Calculated properties

GaInCuNaTe$_{4}$ (space group I$\bar{4}$) by GGA-PBEsol => elastic Debye temperature 152.2 K